{"formula": "amorphous SiO2 with 1.4 × 10¹⁴ free OH groups/cm²", "case": "etch step (*O)2SiF2 + HF(g) + H2O(g) → (*O)SiF3 + *OH + H2O(g) (HF breaking the Si-O back bond, with H2O as the proton's relay; once the site has reacted with 1 HF), Si site with initial bond lengths Si-F 1.58, 1.58 Å and Si-O 1.59, 1.61 Å, breaking the 1.61 Å bond, 1.45 nm² cell", "xc": "r2SCAN+rVV10", "remark": "one patch of a glass that a learned potential made; one site of one small amorphous model; the surface is metastable, as it has a lower form", "zero-point vibrational energy (ZPVE) correction to the barrier height from the adsorbed state [eV]": -0.03, "ZPE correction to the transition-state energy relative to the separated reactants [eV]": 0.15, "ZPE contribution to E_coads of both molecules before reaction [eV]": 0.18}